Calculations on a slab cut parallel to the (100) plane of YPdBC (about 9 Å thick, orientation given in the ordered crystal's axes, with rhodium in place of the outermost palladium) with DFT (PBEsol) yield a mean distance to the nearest neighbour of 1.883 Å, a height between the outermost atoms of 7.487 Å and a distance from a replaced site to the nearest atom of the rest of the film of 2.126 Å.
Calculations on the (010) Y3RhNi surface (P2_1/m) (3.9 Å thick film) with DFT (r2SCAN) yield a mean distance to the nearest neighbour of 2.559 Å, a distance between the film's outermost nuclei of 2.730 Å and a shortest distance between two atoms of 2.240 Å.
With DFT (r2SCAN), we obtain for the (100) Cd2SeTe surface (P4/nmm) (4.2 Å thick film) a mean distance to the nearest neighbour of 2.687 Å, a distance between the film's outermost nuclei of 2.812 Å and a shortest distance between two atoms of 2.604 Å.
With DFT (r2SCAN), we obtain for the (11-20) La3GeS2 surface (P-3m1) (6.4 Å thick film) a mean distance to the nearest neighbour of 2.929 Å, a distance between the film's outermost nuclei of 4.569 Å and a shortest distance between two atoms of 2.863 Å.
With DFT (r2SCAN), we obtain for the (101) VW4Si3 surface (I4/mcm) (10.7 Å thick film) a mean distance to the nearest neighbour of 2.507 Å, a distance between the film's outermost nuclei of 9.405 Å and a shortest distance between two atoms of 2.441 Å.
Calculations on the (101) rutile WO2 surface (P4_2/mnm) (9.4 Å thick film) with DFT (r2SCAN) yield a mean distance to the nearest neighbour of 1.942 Å, a distance between the film's outermost nuclei of 8.326 Å and a shortest distance between two atoms of 1.866 Å.
Calculations on the (100) Sr4BiBr5 surface (C2/m) (9.2 Å thick film) with hybrid DFT (HSE06) yield a mean distance to the nearest neighbour of 3.140 Å, a distance between the film's outermost nuclei of 6.477 Å and a shortest distance between two atoms of 3.084 Å.
With DFT (r2SCAN), we obtain for the (100) TiMoVO6 surface (P4_2nm) (7.0 Å thick film) a mean distance to the nearest neighbour of 1.860 Å, a distance between the film's outermost nuclei of 6.894 Å and a shortest distance between two atoms of 1.794 Å.
Calculations on the (110) TaCo2Ga surface (Fm-3m) (8.3 Å thick film) with DFT (PBEsol) yield a mean distance to the nearest neighbour of 2.454 Å, a distance between the film's outermost nuclei of 6.475 Å and a shortest distance between two atoms of 2.396 Å.
Calculations on the (11-20) surface of CoNi (P-6m2) (6.1 Å film) with DFT (PBEsol) yield a mean distance to the nearest neighbour of 2.369 Å, a distance between the film's outermost nuclei of 4.744 Å and a shortest distance between two atoms of 2.341 Å.
Calculations on a sheet of RaGa2Br6 (R3) (1 layer) with r2SCAN+D3(BJ) yield a mean distance to the nearest neighbour of 2.500 Å, a height between the outermost atoms of 4.240 Å and a lattice constant a of 7.212 Å.
With r2SCAN+D3(BJ), we obtain for a free-standing 2D crystal of 2H-NbTe2 (N = 3 layers) a mean distance to the nearest neighbour of 2.796 Å, a height between the outermost atoms of 17.26 Å and a mean spacing of the layers of 6.800 Å.
Calculations on the (11-20) surface of CdHg3S2Te2 (R3m) (8.7 Å film) with DFT (r2SCAN) yield a mean distance to the nearest neighbour of 2.597 Å, a distance between the film's outermost nuclei of 7.792 Å and a shortest distance between two atoms of 2.455 Å.
Calculations on the (11-20) Sr2AsI surface (R-3m) (4.6 Å thick film) with hybrid DFT (HSE06) yield a mean distance to the nearest neighbour of 3.021 Å, a distance between the film's outermost nuclei of 2.622 Å and a shortest distance between two atoms of 2.927 Å.
Calculations on the (110) tetragonal GeP surface (10.0 Å thick film) with DFT (r2SCAN) yield a mean distance to the nearest neighbour of 2.387 Å, a distance between the film's outermost nuclei of 7.437 Å and a shortest distance between two atoms of 2.377 Å.
Calculations on a free-standing 2D crystal of CoI3 (R-3) (1 monolayer) with r2SCAN+rVV10 yield a mean distance to the nearest neighbour of 2.591 Å, a height between the outermost atoms of 2.939 Å and a lattice constant a of 6.643 Å.
With DFT (PBEsol), we obtain for the (110) CeAl surface (Cmcm) (20.2 Å thick film) a mean distance to the nearest neighbour of 2.817 Å, a distance between the film's outermost nuclei of 18.67 Å and a shortest distance between two atoms of 2.595 Å.
With DFT (r2SCAN), we obtain for the (101) surface of Ti2NbRu3 (P4/mmm) (8.7 Å film) a mean distance to the nearest neighbour of 2.550 Å, a distance between the film's outermost nuclei of 7.519 Å and a shortest distance between two atoms of 2.441 Å.
With hybrid DFT (HSE06), we obtain for the (100) surface of MgCd2SSe2 (Cmc21) (6.3 Å film) a mean distance to the nearest neighbour of 2.543 Å, a distance between the film's outermost nuclei of 4.413 Å and a shortest distance between two atoms of 2.500 Å.
With hybrid DFT (HSE06), we obtain for the (010) Sr2YSbO6 surface (P2_1/c) (8.8 Å thick film) a mean distance to the nearest neighbour of 2.071 Å, a distance between the film's outermost nuclei of 7.828 Å and a shortest distance between two atoms of 1.893 Å.
With DFT (r2SCAN), we obtain for the (100) Zr2Co2Al surface (Immm) (6.0 Å thick film) a mean distance to the nearest neighbour of 2.469 Å, a distance between the film's outermost nuclei of 4.149 Å and a shortest distance between two atoms of 2.274 Å.
Calculations on the (100) LaZrSi surface (P4/nmm) (4.3 Å thick film) with DFT (r2SCAN) yield a mean distance to the nearest neighbour of 2.811 Å, a distance between the film's outermost nuclei of 2.491 Å and a shortest distance between two atoms of 2.733 Å.
Calculations on the (110) CaZnTeO5 surface (C2/c) (10.1 Å thick film) with hybrid DFT (HSE06) yield a mean distance to the nearest neighbour of 1.942 Å, a distance between the film's outermost nuclei of 8.534 Å and a shortest distance between two atoms of 1.831 Å.
Calculations on the (110) Co4CuAl5 surface (P4/mmm) (8.0 Å thick film) with DFT (r2SCAN) yield a mean distance to the nearest neighbour of 2.419 Å, a distance between the film's outermost nuclei of 6.160 Å and a shortest distance between two atoms of 2.360 Å.
With DFT (PBEsol), we obtain for the (110) surface of ScTiCo2 (Fm-3m) (4.3 Å film) a mean distance to the nearest neighbour of 2.372 Å, a distance between the film's outermost nuclei of 2.711 Å and a shortest distance between two atoms of 2.319 Å.
With DFT (PBEsol), we obtain for a slab cut parallel to the (100) plane of YScGa (about 8 Å thick, orientation given in the ordered crystal's axes, with indium in place of the outermost gallium) a mean distance to the nearest neighbour of 2.898 Å, a height between the outermost atoms of 7.406 Å and a distance from a replaced site to the nearest atom of the rest of the film of 2.902 Å.
With hybrid DFT (HSE06), we obtain for the (010) K2AgAuS2 surface (C2/m) (6.3 Å thick film) a mean distance to the nearest neighbour of 2.619 Å, a distance between the film's outermost nuclei of 3.765 Å and a shortest distance between two atoms of 2.331 Å.
Calculations on the (10-11) PdPt2Sb2 surface (R-3m) (10.3 Å thick film) with DFT (r2SCAN) yield a mean distance to the nearest neighbour of 2.610 Å, a distance between the film's outermost nuclei of 9.256 Å and a shortest distance between two atoms of 2.561 Å.
Calculations on a slab cut parallel to the (110) plane of Pt8Pd (thickness ≈ 12 Å, indexed as {100} in the underlying cubic cell, Ru substituted for the outermost Pt) with DFT (PBEsol) yield a mean distance to the nearest neighbour of 2.665 Å, a height between the outermost atoms of 9.486 Å and a distance from a replaced site to the nearest atom of the rest of the film of 2.610 Å.
With DFT (PBEsol), we obtain for the (10-10) La3Bi2Se surface (P-3m1) (11.7 Å thick film) a mean distance to the nearest neighbour of 3.058 Å, a distance between the film's outermost nuclei of 10.61 Å and a shortest distance between two atoms of 2.842 Å.
With DFT (r2SCAN), we obtain for the (010) Co2Pt2NiAl surface (C2/m) (7.4 Å thick film) a mean distance to the nearest neighbour of 2.485 Å, a distance between the film's outermost nuclei of 5.757 Å and a shortest distance between two atoms of 2.446 Å.
With DFT (r2SCAN), we obtain for the (001) Pd2SnP surface (Pnma) (13.6 Å thick film) a mean distance to the nearest neighbour of 2.449 Å, a distance between the film's outermost nuclei of 13.11 Å and a shortest distance between two atoms of 2.280 Å.